| Formula | Symmetry | System | Theory | Result |
|---|---|---|---|---|
| TlBaPrSc2Se2S4 | #9 | - | r2SCAN | atomic volume 25.5 Å³ per atom |
| MoZn2 | #194 | (10-12)-oriented surface | PBEsol | work function φ 4.36 eV |
| YScO2F2 | #4 | - | r2SCAN | calculated smallest direct band-gap energy Eg,dir 5.30 eV |
| CuTeSe | #156 | - | vdW-DF3-opt2 | magnetization M 0.00 Bohr magnetons per atom |
| LiNi2Al | #225 | (331)-oriented surface | r2SCAN | surface energy 1.73 J m⁻² |
| BePO2N | #9 | - | r2SCAN | calculated Eg 6.86 eV |
| Cu6HfTaTe7I | #8 | - | r2SCAN's bands fitted to HSE06's (with spin-orbit coupling) | energy gap Eg of the band structure used, at the HSE06+SOC level 1.70 eV |
| CsRbCdSnTe4 | #23 | (010)-oriented surface | r2SCAN+rVV10 | surface energy 0.30 J m⁻² |
| AISe | #26 | - | r2SCAN+rVV10 | magnetization M 0.00 Bohr magnetons per atom |
| MgHf2N3 | #12 | - | r2SCAN | energy width ΔE of the transparent range above the lowest plasmon resonance 0.00 eV; hyperbolic bandwidth 0.00 eV; C* (CIE L*C*h) 28; CIE L* 41; a* value 28; CIELAB b* 2 |
| BaMg3GeN4 | #8 | - | r2SCAN | bulk modulus K 113 GPa |
| Ag2NiTeO6 | #146 | - | r2SCAN+U | energy of the lowest non-ferromagnetic order relative to the ferromagnetic state 7 meV per magnetic atom |
| SbAsSe3 | #14 | - | r2SCAN | enthalpy of formation -0.20 eV atom⁻¹ |
| Y3GaC | Pm-3m | - | LDA | bulk modulus K 88 GPa |
| B3O2F5 | P21/c | (108) surface | r2SCAN | surface energy 0.08 J m⁻² |
| LiMnAlF6 | #150 | (10-10)-oriented surface | r2SCAN+U | surface energy 0.82 J m⁻² |